We ran r²SCAN on ZnMg2STe2 (Imm2) and found that its mean electron mass is 0.22 m_e.